Bi2S3 [R-3m], sheet, 3 layers by PET-OMat-S+D3(BJ) (machine-learned potential) => cleavage energy 0.33 J m-2
MgZnCl4 [C2/m], sheet, 1 layer by PBE+D3(BJ) => cleavage energy 0.20 J m-2
B$_{2}$S$_{2}$Te [P$\bar{3}$m1], two-dimensional (2D) nanosheet, 3 layers by PBE+D3(BJ) => cleavage energy 0.48 J m-2
Sn2SSe3 [P21/m], sheet, 2 layers by PET-OMAD-S+D3(BJ) (machine-learned potential) => cleavage energy 0.62 J m-2